DFT results

We ran r2SCAN on r2SCAN+rVV10 geometries on a surface Si atom (bonded to 3 O, and to C of the adsorbate; 2.3 Å below the adsorbate-free surface's top heavy atom) beside reacted AlMe3 (split into C2H6AlCl (with Cl from the slab, with no bond to the surface) and CH3 (on Si)) on Cl-covered α-cristobalite SiO$_2$(101) (Cl coverage = 4.9 nm⁻²) (coverage 0.61 per nm²) (remark: other products may be lower) and found that its Q$_{Bader}$ of Si (ground state) is 3.12 e and its Bader atomic charge q(Si) in the core-hole final state, hole charge counted is 3.00 e.
We ran r2SCAN on r2SCAN+rVV10 geometries on a surface Si atom (bonded to 3 Si, and to Cl of the adsorbate; 1.6 Å below the adsorbate-free surface's top heavy atom) beside reacted BCl3 (split into BCl2F (with F from the slab, with no bond to the surface) and Cl (on Si)) on fully F-covered Si(111) (one terminal F per top Si) (coverage 0.87 per nm²) (remark: an idealized termination; other products may be lower) and found that its Q$_{Bader}$ of Si (ground state) is 0.81 e and its Bader atomic charge q(Si) in the core-hole final state, hole charge counted is -0.58 e.
We ran r2SCAN on As on Si's site next to Cl on C's site in 4H-SiC in P63mc (4H polytype, charge 0, on the Si site with 4 C at 1.89 to 1.90 Å and the C site with 4 Si at 1.88 to 1.90 Å, atom: Si with 3 C at 1.85 Å and 3 Si at 2.48 to 2.50 Å, 2.6 Å from the defect) and found that its QTAIM atomic charge of Si in the ground state is 1.95 e and its change in Si Bader charge relative to the perfect crystal is -0.79 e.
We ran r2SCAN on r2SCAN+rVV10 geometries on a surface Si atom (bonded to Si and Ge, and to 2 O of the adsorbate; 0.8 Å below the adsorbate-free surface's top heavy atom) beside reacted O2 (split into O (on Si) and O (on Ge and Si)) on adsorbate-free (100) surface of Si$_{0.5}$Ge$_{0.5}$ with p(2×2)-ordered tilted dimers (coverage 0.82 per nm²) (remark: one random arrangement of the alloy; other products may be lower) and found that its Q$_{Bader}$ of Si (ground state) is 1.29 e and its Bader atomic charge q(Si) in the core-hole final state, hole charge counted is 0.84 e.